{"compound": "Si_Mo substitutional defect at the coincidence-site interface of tetragonal-phase MoSi2(110) and Ti-terminated TiN(111)", "system": "antisite coverage of 1 per 0.71 nm², lattice matching 4:9 (surface cells), θ = 0.1°, ε(TiN) = 0.9%, 0.6%", "method": "RPBE", "remark": "the same calculation in r2SCAN missed its lab check; an idealized interface, with no sites tried inside the TiN; the conductor would break within itself first", "Rice–Wang change in the work of separation per antisite atom on the MoSi2 fracture surface (negative if embrittling) [eV]": -0.44}
{"compound": "Sc substituting for Al at the coincidence interface of Al3Sc(111) with Ta-terminated WC-type TaN(0001)", "system": "antisite coverage of 1 per 0.87 nm², lattice matching 1:4 (surface cells), θ = 0°, ε(TaN) = -1.6%, -1.6%", "method": "r²SCAN", "remark": "this method missed its lab check; an idealized interface, with no sites tried inside the TaN; the host has moments that may be an artifact; the conductor would break within itself first", "Rice–Wang change in the work of separation per antisite atom on the TaN fracture surface (negative if embrittling) [eV]": -0.58, "areal change in work of separation, antisite atom on the TaN fracture surface [J/m²]": -0.11}
{"compound": "Ni-for-Al substitution at the Σ5 (210)[001] symmetric tilt grain boundary in NiAl of CsCl type", "system": "one antisite atom per 0.73 nm²", "method": "PBEsol", "remark": "not checked against measurements", "embrittling potency per antisite atom in the Rice-Wang model, in the sign convention negative = embrittler and positive = cohesion enhancer, antisite atom not moved from its as-cleaved site [eV]": 0.73}
{"compound": "Ni-for-Si substitution at the Σ5 (210)[001] STGB of fluorite NiSi2", "system": "one antisite atom per 1.30 nm²", "method": "RPBE", "remark": "not checked against measurements; the cut leaves faces that lie above the crystal's plain ones", "segregation energy at the free surface minus that at the interface per antisite atom (both negative if bound), for the most stable site on either fracture surface [eV]": 0.71}
{"compound": "Si in place of Mo at the MoSi2(110) (tetragonal) / TaN(0001) (WC-type, N-terminated) coincidence interface", "system": "antisite coverage of 1 per 0.71 nm², lattice matching 4:9 (surface cells), θ = 0.1°, ε(TaN) = 2.8%, 2.5%", "method": "PBEsol", "remark": "the same calculation in r2SCAN missed its lab check; an idealized interface, with no sites tried inside the TaN; the fracture surfaces are metastable", "Rice–Wang change in the work of separation per antisite atom on the MoSi2 fracture surface (negative if embrittling) [eV]": -1.74}
{"compound": "Al substituting for Ir at the coincidence interface of IrAl(110) with Ta-terminated WC-type TaN(0001)", "system": "one antisite atom per 1.14 nm², matched at 9:16 surface cells, rotated by 5.9°, TaN strained by -0.4% and -4.2%", "method": "PBEsol", "remark": "the same calculation in r2SCAN missed its lab check; an idealized interface, with no sites tried inside the TaN; the conductor would break within itself first", "Rice–Wang change in the work of separation per antisite atom on the IrAl fracture surface (negative if embrittling) [eV]": -1.15}
{"compound": "Si substituting for Mo at the coincidence interface of tetragonal MoSi2(110) with Ru(0001)", "system": "one antisite atom per 1.24 nm², matched at 7:19 surface cells, rotated by 4.2°, Ru strained by 1.6% and 1.3%", "method": "RPBE", "remark": "the same calculation in r2SCAN missed its lab check; an idealized interface, with no sites tried inside the Ru; a lower structure may exist; a lower, rearranged form isn't counted; the conductor would break within itself first", "Rice–Wang change in ideal work of separation per antisite atom, antisite on the Ru fracture surface (negative if embrittling) [eV]": -1.02}
{"compound": "Cu substituting for Al at the metastable form of the coincidence interface of Al-terminated θ-CuAl2(001) with Ta-terminated WC-type TaN(0001)", "system": "antisite coverage of 1 per 1.08 nm², lattice matching 3:15 (surface cells), θ = 15°, ε(TaN) = 0.1%, -3.7%", "method": "r²SCAN", "remark": "this method missed its lab check; an idealized interface, with no sites tried inside the TaN; the clean interface may be only metastable; the host has moments that may be an artifact; the conductor would break within itself first; the fracture surfaces are metastable", "Rice–Wang change in the work of separation per antisite atom on the CuAl2 fracture surface (negative if embrittling) [eV]": -0.77, "areal change in work of separation, antisite atom on the CuAl2 fracture surface [J/m²]": -0.11}
{"compound": "Sc_Al at the Al3Sc(111)//Ti(0001) CSL interface", "system": "one antisite atom per 0.87 nm², matched at 1:4 surface cells, rotated by 0°, Ti strained by -1.6% and -1.6%", "method": "RPBE", "remark": "the same calculation in r2SCAN missed its lab check; an idealized interface, with no sites tried inside the Ti; the conductor would break within itself first", "Rice–Wang change in the work of separation per antisite atom on the Al3Sc fracture surface (negative if embrittling) [eV]": -0.34}
{"compound": "Al substituting for Ni at the coincidence interface of NiAl(110) with Ta-terminated WC-type TaN(0001)", "system": "antisite coverage of 1 per 1.51 nm², lattice matching 13:20 (surface cells), θ = 16.1°, ε(TaN) = 1.5%, -0.6%", "method": "r²SCAN", "remark": "this method missed its lab check; an idealized interface, with no sites tried inside the TaN; the host has moments that may be an artifact; the conductor would break within itself first", "Rice–Wang change in the work of separation per antisite atom on the TaN fracture surface (negative if embrittling) [eV]": -0.06, "areal change in work of separation, antisite atom on the TaN fracture surface [J/m²]": -0.01}
{"compound": "Si substituting for W at the (112)[1-10] symmetric tilt grain boundary in C11b WSi2", "system": "one antisite atom per 0.82 nm²", "method": "PBEsol", "remark": "not checked against measurements", "segregation energy at the free surface minus that at the interface per antisite atom (both negative if bound), for the most stable site on either fracture surface [eV]": -1.63}
{"compound": "Mo substituting for Si at the coincidence interface of tetragonal MoSi2(110) with Ti(0001)", "system": "one antisite atom per 0.71 nm², matched at 4:9 surface cells, rotated by 0.1°, Ti strained by 2.8% and 2.5%", "method": "PBEsol", "remark": "the same calculation in r2SCAN missed its lab check; an idealized interface, with no sites tried inside the Ti; a lower, rearranged form isn't counted; the conductor would break within itself first", "Rice–Wang change in ideal work of separation per antisite atom, antisite on the Ti fracture surface (negative if embrittling) [eV]": 1.85}